At the rev-vdW-DF2 level, ILaPt (P-3m1) (+2.25% (0001) biaxial strain) shows a calculated smallest direct gap of 1.117 eV. At the EAM (force field) level, AlCu (P6/mmm) (-1.2% uniaxial strain along [1-100]) (remark: without LO-TO splitting) shows a top optical phonon of 377 cm-1. At the DFT (PBEsol) level, CaGePd (P63/mmc) shows a volume of 20.1 Å³/atom. According to r2SCAN meta-GGA, Ni2PbPt (I-4m2) (fixed PtNi2Ga cell) has a calculated band gap of 0.00 eV. According to HSE06 hybrid DFT, CsIn4Br5 (I4/m) has a calculated band gap of 2.69 eV. At the DFT (PBEsol) level, Lu4O9Sr3 (R3) shows an energy of formation of -3.28 eV/atom. At the MACE-MPA-0+D3(BJ) (machine-learned potential) level, BrI2Sc (C2/m) shows a lowest optical phonon at the zone centre (negative if imaginary) of 31.42 cm⁻¹. At the HSE06 hybrid DFT level, CoCuTiW (Pmmm) shows a volume of 13.1 Å³/atom. According to r2SCAN meta-GGA, BCaCo3 (Pm-3m) (remark: doubtful: the cell's symmetry or starting geometry may have kept it from a lower structure) has a density of states within about 0.2 eV of the Fermi level of 0.470 states/eV per atom. At the HSE12s level, Au3AgBi2 (I4/mmm) shows a lowest optical phonon at the zone centre (negative if imaginary) of 10.78 cm⁻¹. At the r2SCAN meta-GGA level, Cd2S3Se2Zn3 (Imm2) (+2% (010) biaxial strain) shows a volume of 23.6 Å³/atom. At the CHGNet 0.3.0 (machine-learned potential) level, As2W (C2/m) (-0.5% (001) biaxial strain) shows a lowest optical phonon at the zone centre (negative if imaginary) of 72.37 cm⁻¹. At the PET-OMat-S (machine-learned potential) level, Hf4N (Pm-3m) (-1.5% axial strain in the [001] direction) shows an energy relative to the unstrained cell of 2.065 meV/atom and a uniaxial stress, positive in tension of -2.464 GPa. According to HISS+SOC, HfO8P2Sr (P-3) has a calculated band gap of 6.97 eV. According to MACE-MPA-0 (machine-learned potential), Cu3S4Zr (P-43m) (remark: without LO-TO splitting) has a top optical phonon of 386 cm-1. According to DFT (PBEsol), Na3Cu2AuC6 (C2/m) has a hole mass (harmonic mean over directions) of 1.331 m_e, a shear modulus (Hill average) of 23.89 GPa, a Young's modulus (Hill average) of 61.37 GPa, a highest zone-centre vibration of the computed cell of 1977 cm⁻¹, a Poisson's ratio (Hill average) of 0.284 and a longitudinal speed of sound in a polycrystal of 4.607 km/s.